DFT results

L12 In₃Y, (111)-oriented surface | DFT (r2SCAN) | electron work function 4.00 eV
Y2Ge in P-62m, (10-10) surface | r2SCAN+rVV10 | electron work function 3.12 eV
MoNi8 in I4/mmm, (110) surface | DFT (r2SCAN) | electron work function 4.81 eV
Sr2Ag12Al5 in R-3m, (10-11) surface | DFT (r2SCAN) | electron work function 3.63 eV
Rh2In5 in P63/mmc, (11-20) surface | r2SCAN+rVV10 | electron work function 4.18 eV
HfAu in P4/mmm, (102) surface | DFT (r2SCAN) | electron work function 4.08 eV
tetragonal NiNb₄Si in P4/mcc, (211)-oriented surface, spin-unpolarized | DFT (r2SCAN) | electron work function 4.24 eV
orthorhombic Ni₄Ca₃Si₄ in Immm, (100)-oriented surface, spin-unpolarized | DFT (r2SCAN) | electron work function 3.82 eV